Computed values

- Pt6Cu5Al in Cmmm, (010) surface, 17.6 Å film: DFT (PBEsol) electronic density of states near the Fermi level (within about 0.2 eV) 0.547 states/eV per atom
- tetragonal Y2HfN3(110) in I4/mmm, 9.5 Å slab: rev-vdW-DF2 electronic density of states near the Fermi level (within about 0.2 eV) 0.199 states/eV per atom
- B19 VPt in Pmma, (001) surface, 9.5 Å film: DFT (PBEsol) electronic density of states near the Fermi level (within about 0.2 eV) 1.279 states/eV per atom
- tetragonal FeCoPt2 in I4/mmm: HSE06 hybrid DFT electronic density of states near the Fermi level (within about 0.2 eV) 0.285 states/eV per atom, spin polarization near the Fermi level -25.67 %, max. atomic spin moment ms 3.599 Bohr magnetons
- Ag2In, thin film exposing the (101) face, approximately 8 Å thick, {610} in cubic notation, with gold replacing the outermost indium: HISS electronic density of states near the Fermi level (within about 0.2 eV) 0.266 states/eV per atom
- hexagonal Ag3ZnIn3(0001) in P6_3/mmc, 4.5 Å slab: r2SCAN+D3(BJ)-ATM (remark: doubtful) electronic density of states near the Fermi level (within about 0.2 eV) 0.539 states/eV per atom
- monoclinic aluminium antimonide(010) in Cm, 8.0 Å slab: DFT (PBEsol) (remark: doubtful) electronic density of states near the Fermi level (within about 0.2 eV) 0.179 states/eV per atom
- hexagonal plutonium(III) chloride(0001) in P6_3/m, 8.3 Å slab: LDA+U (remark: doubtful) electronic density of states near the Fermi level (within about 0.2 eV) 0.614 states/eV per atom, spin polarization near the Fermi level 100 %